Simulation summary

1. amorphous Al2O3 surface with an OH density of 7.2 nm⁻², reaction C3H9OSi* + H* → C3H10OSi at a full inhibitor layer of (diethylamino)trimethylsilane (bound by SiMe3(NEt2) + H* → SiC3H9* + C4H11N; 2.7 per nm²), A = 1.11 nm² per cell: transition-state theory on optB88-vdW//r2SCAN+rVV10 (remark: r2SCAN+rVV10 missed its lab check on layers' densities and losses; one patch of a glass that a learned potential made; the slab has a lower form) Arrhenius E_a,fwd at 250 °C 0.30 eV, 250 °C rate constant in the forward direction, as log10(k/s⁻¹) 10.1, decadic logarithm of the reverse reaction rate constant, k in s⁻¹, at 250 °C 12.2, k_B T² d ln k_des/dT for the gaseous product at 250 °C 1.07 eV, base-10 logarithm of the product desorption rate constant in s⁻¹ at 250 °C 8.3
2. amorphous HfO2 with 6.7 OH per nm², reaction C4H4N* + H* → pyrrole at a full inhibitor layer of pyrrole (bound by pyrrole + OH* → C4H4N* + H2O; 3.3 per nm²), 1.19 nm² cell: transition-state theory on ωB97M-V//r2SCAN+rVV10 (remark: r2SCAN+rVV10 missed its lab check on layers' densities and losses; one patch of a glass that a learned potential made) Arrhenius E_a,fwd at 250 °C 0.61 eV, 250 °C rate constant in the forward direction, as log10(k/s⁻¹) 7.0, decadic logarithm of the reverse reaction rate constant, k in s⁻¹, at 250 °C 10.6, k_B T² d ln k_des/dT for the gaseous product at 250 °C 0.67 eV, base-10 logarithm of the product desorption rate constant in s⁻¹ at 250 °C 10.3
3. amorphous SiO2 surface with an OH density of 4.1 nm⁻², reaction C6H12BO3* + H* → C6H13BO3 at a full inhibitor layer of pinacolborane (bound by HBpin + H* → BC6H12O2* + H2; 2.8 per nm²), A = 1.45 nm² per cell: transition-state theory on ωB97M-V//r2SCAN+rVV10 (remark: r2SCAN+rVV10 missed its lab check on layers' densities and losses; one patch of a glass that a learned potential made; the reference surface relaxed to a lower form; the slab has a lower form) Arrhenius E_a,fwd at 250 °C 1.75 eV, 250 °C rate constant in the forward direction, as log10(k/s⁻¹) -4.5, decadic logarithm of the reverse reaction rate constant, k in s⁻¹, at 250 °C 8.8, k_B T² d ln k_des/dT for the gaseous product at 250 °C 0.68 eV, base-10 logarithm of the product desorption rate constant in s⁻¹ at 250 °C 10.6